Calculated properties

PBE+D3(BJ) gives a nanosheet of Bi2OTe2 a conduction band minimum below the vacuum level of 4.5 eV. LDA gives a nanosheet of Si3H (biaxial in-plane strain ε = +2%) a conduction band minimum below the vacuum level of 4.1 eV. PBE gives a nanosheet of ordered W0.5Mo0.5S2 (uniaxial ΔL/L0 = +1.5% along the in-plane direction orthogonal to a shortest lattice vector) a conduction band minimum below the vacuum level of 4.1 eV. PBEsol+D3(BJ) gives a nanosheet of SnSe2 (biaxial in-plane strain ε = +1%) a conduction band minimum below the vacuum level of 5.4 eV. r²SCAN+rVV10 gives a nanosheet of Hf2Pt2Se3S5 (biaxial in-plane strain ε = +1.5%) a conduction band minimum below the vacuum level of 4.8 eV. HSE06 gives a nanosheet of MoSeTe (remark: doubtful) a conduction band minimum below the vacuum level of 4.0 eV. r2SCAN predicts that a nanosheet of SnBiSbTe4 (biaxial in-plane strain ε = +2%) has a conduction band minimum below the vacuum level of 4.5 eV. rev-vdW-DF2 predicts that a nanosheet of GeSe has a conduction band minimum below the vacuum level of 3.6 eV. HSEsol predicts that a nanosheet of WSe2 has a conduction band minimum below the vacuum level of 3.5 eV. PBEsol gives a nanosheet of Sn3MgO4 (biaxial in-plane strain ε = +0.75%) (remark: doubtful) a conduction band minimum below the vacuum level of 2.2 eV. LDA gives a nanosheet of SnS (cell parameters taken from SnSe) a conduction band minimum below the vacuum level of 3.8 eV. PBE predicts that a nanosheet of PtSSe (remark: doubtful) has a conduction band minimum below the vacuum level of 4.9 eV. r2SCAN predicts that a sheet of GeSSe (+2% biaxial strain in its plane) (remark: doubtful) has a conduction band minimum below the vacuum level of 6.1 eV. HSE06 gives a sheet of SnO2 a conduction band minimum below the vacuum level of 5.5 eV. PBEsol predicts that a nanosheet of PbPS3 (biaxial in-plane strain ε = +2%) has a conduction band minimum below the vacuum level of 4.6 eV. MS2 gives a nanosheet of MoTe2 a conduction band minimum below the vacuum level of 3.8 eV.